DFT results

polar orthorhombic (space group No. 29) ZrO2 co-substituted with Gd (12.5% of cation sites) and Ge (6.25% of cation sites) plus compensating O-site vacancies (3.12% of O sites) (σ = 0, single SQS configuration, Zr26Gd4Ge2O62) was studied in hybrid DFT (HSE06) (remark: not checked against measurements; the polar phase is strongly distorted; 4f levels left out), where its theoretical E_g (counting any defect levels) equals 5.40 eV.
polar orthorhombic (Pca21) ZrO2 with Sr on 3.12% of the cation sites and compensating vacancies on 1.56% of the O sites (clamped to the polar phase's (111) plane at -3% biaxial strain, in its own lowest orientation, one quasi-random Zr31SrO63 cell) was studied in DFT (LDA) (remark: not checked against measurements), where its theoretical E_g (counting any defect levels) equals 3.50 eV.
Within HSE06 on r²SCAN+rVV10 geometries, layered hexagonal (held flat) GaN with Sc on 41.7% of the cation sites (clamped to the wurtzite phase's (0001) plane at -3% biaxial strain, one quasi-random Ga28Sc20N48 cell) (remark: this method missed its lab check) is found to have a theoretical E_g (counting any defect levels) of 3.42 eV.
Within HSE06 on r²SCAN+rVV10 geometries, Y/Ta co-doped tetragonal ZrO2 (P42/nmc) with 3.12% Y and 3.12% Ta on the cation sites (σ = 0, single SQS configuration, Zr30YTaO64) (remark: not checked against measurements) is found to have a theoretical E_g (counting any defect levels) of 5.58 eV.